Computed values

hybrid DFT (HSE06) run on monoclinic zirconium dioxide, (N_O–N_O) defect complex, charge +2, spin 1, on the O site with 3 Zr at a mean 2.09 Å and the O site with 3 Zr at a mean 2.09 Å, about C1 symmetry, nucleus: Zr with 5 O at 2.03 to 2.17 Å and 2 N at 2.23 to 2.38 Å, 2.23 Å from the atom with the most spin (remark: the ground state is unsure; the sign means little, as η is near 1) finished: quadrupole coupling eQVzz/h of ⁹¹Zr = 40.9 MHz, field-gradient asymmetry η = 0.95